orthorhombic GeS in #62, under +1.8% shear between [010] and [001] | r2SCAN+rVV10 (remark: doubtful) | extinction coefficient at 589 nm 0.371
Mo6WNb in #123 | PBEsol (remark: doubtful: two programs disagree under PBEsol) | extinction coefficient at 589 nm 3.817 | extinction coefficient at 193 nm 3.158
Sr2Ca2AsBiO in #107, +3% (110) biaxial strain | r2SCAN (remark: doubtful) | extinction coefficient at 589 nm 0.300
TaW2B4 in Immm | PBEsol (remark: doubtful: two programs disagree under PBEsol) | extinction coefficient at 589 nm 4.515 | extinction coefficient at 193 nm 2.304
Rb2HgF6 in Fm-3m | PBEsol (remark: doubtful: two programs disagree under PBEsol) | extinction coefficient at 589 nm 0.361
Cr in Im-3m, +1% biaxial strain in the (001) plane | PBEsol (remark: doubtful: two programs disagree under PBEsol) | extinction coefficient at 589 nm 4.169 | extinction coefficient at 193 nm 1.590
Al2In4Sb3As3 in #115, ε_biax = +2.4% in the (001) plane, all other strains zero | TASK (remark: doubtful) | extinction coefficient at 589 nm 0.543
Mn3Fe3Ga2 in Pmmm | PBEsol (remark: doubtful) | extinction coefficient at 589 nm 3.883 | extinction coefficient at 193 nm 1.946
TiBi2SrO6 in #146 | HSE06 | extinction coefficient at 589 nm 0.000
ZnHg2SeTe2 in #156, pressure: 2 GPa | r2SCAN (remark: doubtful) | extinction coefficient at 589 nm 0.933
Pb8S3O2SeTe2 in #25 | TM (remark: doubtful) | extinction coefficient at 589 nm 1.784
CuYO3 in #57 | HSE06 | extinction coefficient at 589 nm 0.000